First-principles data

crystal, space group, system, observed, functional, remark, formation energy per atom [eV/atom]
LiAlW2O8, P-3m1, -, -, AM05, -, -2.31
trigonal Sn3Mo2SSe9, P3m1, -, -, rev-vdW-DF2, -, -0.31
tetragonal WVO4 (tungsten vanadium oxide), I41md, -, -, r2SCAN, -, -2.38
hexagonal intermetallic La2GaAl2Pb, P-6m2, -, -, PBEsol, -, -0.50
trigonal MoZr2Se3Te3, P3m1, -, -, r²SCAN+rVV10, -, -0.97
Pb2Cu2Cr2TeS5, Pm, -, -, HSE06, -, -0.57
rhombohedral intermetallic Fe8Al3, R-3m, ferromagnetic, -, OFR2, -, -0.21
rhombohedral CuTeBiSe, R3m, -, -, rVV10, doubtful: it includes the strain energy of another functional's geometry, -0.01
trigonal Zr2SnS6 (zirconium tin sulfide), P-3m1, -, -, LDA, doubtful: it includes the strain energy of another functional's geometry, -1.30
cubic intermetallic MnFe7, Im-3m, -, -, HSE06, doubtful, 0.05
hexagonal NbS2 (niobium sulfide), P63/mmc, input structure in space group P63/mmc, NbS2 (phase not stated): formation enthalpy = -356 kJ/mol (298.15 K), LDA, -, -1.20
orthorhombic intermetallic Ba2RuPdZn, Imm2, -, -, vdW-DF2, doubtful: it includes the strain energy of another functional's geometry, -0.36